compound; symmetry; case; theory; remark; result
Ag5ScSi; P4/mmm, #123; -; LDA; -; near-Fermi-level density of states (DOS, window half-width ≈ 0.2 eV) 0.511 states/eV per atom
MgSn2; R32, #155; on the lattice of MgIn2; PBEsol; doubtful; "near-Fermi-level density of states (DOS, window half-width ≈ 0.2 eV) 0.470 states/eV per atom; Drude ħω_p (c-axis component) 6.671 eV; ρ0 × λ (∥ c) 10.40 10⁻¹⁶ Ω m²"
GeMo3SnW3; R3, #146; on the lattice of Nb3Mo3SnGe; r2SCAN; -; near-Fermi-level density of states (DOS, window half-width ≈ 0.2 eV) 0.498 states/eV per atom
V2Re; P-3m1; -; SCAN; -; "near-Fermi-level density of states (DOS, window half-width ≈ 0.2 eV) 0.606 states/eV per atom; ⟨vF⟩ 4.974 10⁵ m/s"
Bi2La3Sb; P-3m1, #164; -; r2SCAN+SOC; -; near-Fermi-level density of states (DOS, window half-width ≈ 0.2 eV) 0.137 states/eV per atom
MgNSr3; Pm-3m, #221; -; WC; -; near-Fermi-level density of states (DOS, window half-width ≈ 0.2 eV) 0.763 states/eV per atom
InLaY2; P4/mmm, #123; -; HSE06; -; "near-Fermi-level density of states (DOS, window half-width ≈ 0.2 eV) 0.896 states/eV per atom; ⟨vF⟩ 3.072 10⁵ m/s"
B2Ir2LaN; I4/mmm, #139; -; r2SCAN+rVV10+SOC; -; near-Fermi-level density of states (DOS, window half-width ≈ 0.2 eV) 0.185 states/eV per atom